First-principles data

diamond cubic Si, S_Si-Sn_Si pair, charge 0, atom: Sn with 3 Si at 2.53 Å and 1 S at 2.63 Å, part of the defect by r²SCAN ΔSCF (remark: such values missed their lab check, which had only other elements; one k-point can split like atoms by about 0.3 eV) -> Sn 3d XPS chemical shift vs. Sn on the Si site (q = 0) 0.44 eV, initial-state Sn 3d binding-energy shift with respect to the Sn_Si defect with charge 0 0.67 eV, final-state contribution to the Sn 3d core-level shift relative to Sn on the Si site in charge state 0 -0.23 eV
zincite (ZnO), Sn_Zn-H_i pair, charge +1, atom: Sn with 3 O at 2.09 to 2.10 Å, part of the defect by PBEsol ΔSCF on r²SCAN geometries (remark: such values missed their lab check, which had only other elements) -> Sn 3d XPS chemical shift vs. Sn on the Zn site (q = +2) -1.53 eV
monoclinic ZrO2, Sn_Zr defect, charge -2, atom: Sn with 7 O at 2.14 to 2.60 Å, part of the defect by PBEsol ΔSCF on r²SCAN geometries (remark: such values missed their lab check, which had only other elements) -> Sn 3d XPS chemical shift vs. Sn on the Zr site (q = 0) -2.02 eV
α-quartz SiO2 in P3221, Mg on Si's site next to Sn on Si's site, charge -2, atom: Sn with 4 O at 1.87 to 1.96 Å, part of the defect by PBEsol ΔSCF on r²SCAN geometries (remark: such values missed their lab check, which had only other elements) -> Sn 3d XPS chemical shift vs. Sn on the Si site (q = 0) -2.34 eV
zinc-blende SiGe in F-43m, Sn_Ge-F_i pair, an ordered alloy, charge +1, atom: Sn with 1 F at 2.13 Å and 3 Si at 2.50 to 2.52 Å, part of the defect by r²SCAN ΔSCF (remark: such values missed their lab check, which had only other elements; the reference defect: metastable, as the same atoms form a lower defect; one k-point can split like atoms by about 0.3 eV) -> Sn 3d XPS chemical shift vs. Sn on the Ge site (q = 0) 1.03 eV, initial-state Sn 3d binding-energy shift with respect to the Sn_Ge defect with charge 0 0.97 eV, final-state contribution to the Sn 3d core-level shift relative to Sn on the Ge site in charge state 0 0.06 eV
monoclinic HfO2 in P21/c, Mg on Hf's site next to Sn on Hf's site, charge 0, atom: Sn with 6 O at 2.02 to 2.22 Å, part of the defect by PBEsol ΔSCF on r²SCAN geometries (remark: such values missed their lab check, which had only other elements) -> Sn 3d XPS chemical shift vs. Sn on the Hf site (q = 0) 0.25 eV
tetragonal rutile SnO2, Va_O defect, charge 0, atom: Sn with 5 O at 2.06 to 2.07 Å, 2.0 Å from the defect by r²SCAN ΔSCF (remark: such values missed their lab check, which had only other elements; less sure, as charge may have moved towards the hole) -> Sn 3d binding energy shift with respect to the pristine bulk -0.27 eV, core-hole screening component of the tin 3d XPS chemical shift vs. the defect-free crystal -0.60 eV
romarchite (SnO), Va_O-Va_Sn pair, charge 0, atom: Sn with 4 O at 2.13 to 2.47 Å, 4.3 Å from the defect by PBEsol ΔSCF on r²SCAN geometries (remark: such values missed their lab check, which had only other elements) -> Sn 3d binding energy shift with respect to the pristine bulk 0.11 eV